Computed values

crystal, space group, system, method, remark, result
amorphous oxide with a metal composition of In:Ga:Zn = 1:2:1, -, "Ga atom (bonded to 4 O; 3.09 Å from the defect) at interstitial H (charge -1; as a hydroxyl; nearest metals Ga at 2.4 Å, Zn at 2.6 Å, In at 3.0 Å, Ga at 3.1 Å and Ga at 3.5 Å)", HSE06 on r2SCAN geometries, "such values missed their lab check; a learned potential made the glass; it may ionize in a larger cell; metals trap two of the electrons, and in HSE06 such forms are almost never as stable as charge +1; the sign means little, as η is near 1", ⁷¹Ga NMR quadrupolar coupling parameter C_Q 17.1 MHz
α-cristobalite SiO2(101) slab bearing 4.9 single silanols (≡Si-OH) per square nanometer of surface, -, "band of the symmetric Si-H stretch of SiH2 bonded to Cl and O (one mode per cell) at the reacting site after the step O-SiMe3* + SiH2Cl2 → O-SiH2Cl* + SiMe3Cl (earlier: SiMe3(NMe2) binds at O-H and loses NMe2 as HNMe2), supercell cross-section 1.6 nm²", rev-vdW-DF2, the product may have lower forms, average interatomic distance in the bonds that stretch 1.483 Å
the reaction Si2Cl6* → SiCl2SiCl3* + Cl* on Ni-terminated δ-Ni2Si(100) (axes b < a < c) precovered with 1.9 PF3 per nm², -, 1.05 nm² cell, harmonic transition-state theory on rev-vdW-DF2, "this method missed its lab check on clean surfaces' barriers; any barrier to entering the layer is left out; may be too fast, as any rise to the separated fragments isn't counted", "log10 of the reactive sticking coefficient at 300 °C, neglecting site blocking by the layer -0.1"
prereaction complex for the ligand exchange MoH2Cl2(g) + AlH3(g) → MoH3Cl(g) + AlH2Cl(g), -, S = 1, ωB97X-D3(BJ), -, integrated spin density on the atoms of reactant 1 1.91
reaction Hf(CH3NCH2)(N(CH3)2)2(Cp)* → Hf(N(CH3)2)2(Cp)* + CH3NCH2* on Hf/N-terminated HfN(100), -, -, harmonic transition-state theory on rev-vdW-DF2, "this method missed its lab check on barriers; only an estimate, as no saddle converged", "200 °C forward rate constant, log10(k/s⁻¹) 1.0; 300 °C forward rate constant, log10(k/s⁻¹) 2.9; 400 °C forward rate constant, log10(k/s⁻¹) 4.2; log10 of the backward rate constant in site⁻¹ s⁻¹ at 300 °C and unit coverages 2.8"
copper, "Fm-3m, cubic", "cleavage fracture on a (111) plane decorated with Al_Cu substitutional defects, aluminum sheet concentration 9.04/nm², equivalent to 1 in every 2 primitive planar cells, neutral supercell, split at an interlayer distance of 2.06 Å", DFT (r2SCAN), not checked against measurements, relaxed work of separation W_sep (both surfaces combined) 2.73 J m-2
"indium zinc oxide (amorphous, 1 In per 2 Zn)", -, "O atom (neighbours Zn at 2.02 Å (which has 4 O), Zn at 2.06 Å (4 O), Zn at 2.09 Å (4 O), In at 2.12 Å (5 O); 2.34 Å from the defect) at an O vacancy (charge +2; the missing O was bonded to 3 In and 2 Zn; nearest metals Zn at 2.2 Å, In at 2.4 Å, In at 2.4 Å, Zn at 2.4 Å and In at 2.6 Å), broadened by 1 eV, energy scale aligned to the experimental peak of ZnO", r2SCAN with a full core hole, not checked against measurements; a learned potential made the glass, O K-edge XAS peak cross-section (1st of 2 peaks) 1.29 Mb; X-ray absorption cross-section σ at the 2nd of 2 O K-edge peaks 0.56 Mb
"hydroxylated wurtzite ZnO(0001), with 5.6 bridging OH per nm²", -, "reaction O-H* + SnCl4 → O-SnCl3* + HCl (first ligand exchange), 1.08 nm² cell", RPBE//r2SCAN+rVV10, r2SCAN+rVV10 missed its lab check on barriers; other bonds change too; the polar slab has an unscreened field, forward barrier relative to an intermediate 1.38 eV; E(TS) − E(separated reactants) -0.24 eV; reverse barrier from an intermediate 0.91 eV; overall energy barrier including desorption (largest rise from any state to a subsequent one) 1.43 eV